First-principles data

## Sr3SnS (Pnma), (201) surface
r²SCAN+rVV10 results
remark: may be polar
surface energy γ: 0.7 J m⁻²

## Na6Mg(SO4)4 (C2)
r²SCAN+rVV10 results
magnetization M: 0.0 μB per atom

## PdP4F12 (I-43m)
hybrid DFT (HSE06) results
theoretical direct band gap: 5.99 eV

## Ti2Cu12O (P-3)
DFT (r2SCAN) results
volume per atom: 12 A^3/atom